tetragonal (P42/nmc) HfO2 with Ga on 12.5% of the cation sites and Ta on 12.5% of the cation sites, stress-free, one quasi-random Hf24Ga4Ta4O64 cell by hybrid DFT (HSE06) (remark: not checked against measurements; the tetragonal cell is distorted, and is tetragonal only on average) → smallest pseudocubic lattice constant 5.011 Å, intermediate axis length of the pseudocubic unit cell 5.033 Å, longest pseudocubic lattice parameter 5.317 Å
tetragonal (P42/nmc) Hf0.5Zr0.5O2 with Ge on 6.25% of the cation sites, clamped to the polar phase's (111) plane at 0% biaxial strain, in its own lowest orientation, one quasi-random Hf15Zr15Ge2O64 cell by r²SCAN+rVV10 (remark: not checked against measurements) → smallest pseudocubic lattice constant 5.043 Å, intermediate axis length of the pseudocubic unit cell 5.063 Å, longest pseudocubic lattice parameter 5.210 Å
Hf0.5Zr0.5O2:Ga,F (Pbcn, Ga cation fraction 6.25%, F anion fraction 3.12%), stress-free, one quasi-random Hf15Zr15Ga2O62F2 cell by r²SCAN+rVV10 (remark: not checked against measurements) → smallest pseudocubic lattice constant 4.939 Å, intermediate axis length of the pseudocubic unit cell 5.181 Å, longest pseudocubic lattice parameter 5.663 Å
monoclinic (P21/c) HfO2 with Al on 6.25% of the cation sites and Nb on 6.25% of the cation sites, stress-free, one quasi-random Hf28Al2Nb2O64 cell by DFT (r2SCAN) (remark: not checked against measurements) → smallest pseudocubic lattice constant 5.086 Å, intermediate axis length of the pseudocubic unit cell 5.125 Å, longest pseudocubic lattice parameter 5.298 Å